Simulation summary

Formula & Symmetry & System & Functional & Result \\
\hline
GaAl3AsP2Sb & Cm & - & r²SCAN & hole mass (harmonic mean over directions) 0.254 m_e; highest zone-centre vibration of the computed cell 404.2 cm⁻¹; energy of mixing from GaAl3P3Sb and GaAl3As3Sb in the R3m structure 2.709 meV/atom \\
KPbF3 & Pmmn & - & GGA-PBEsol & highest zone-centre vibration of the computed cell 442.5 cm⁻¹ \\
YNi3Cu2 & P6/mmm & -0.75% biaxial strain in the (0001) plane & MACE-MPA-0 (machine-learned potential) & energy relative to the unstrained cell 1.244 meV/atom; mean in-plane stress, positive in tension -1.898 GPa \\
rhombohedral LuMgPO & R-3m & - & TASK & mean electron effective mass 0.43 m_e \\
Ca2Si & Fm-3m & - & DFT-LDA & volume 28.6 Å³/atom \\
hexagonal LiLa2C3O9F & P-6m2 & - & r²SCAN & lattice constant a 5.063 Å; lattice constant c 8.536 Å; density 4.239 g/cm³; mean distance to the nearest neighbour 1.540 Å; mean distance from La to its 10 nearest neighbours 2.583 Å \\
cubic K2TiTaO6 & Fm-3m & - & HSE & formation energy -2.44 eV/atom \\
tetragonal Hf5Pd & P4/mmm & - & PBEsol+SOC & density of states within about 0.2 eV of the Fermi level 1.040 states/eV per atom \\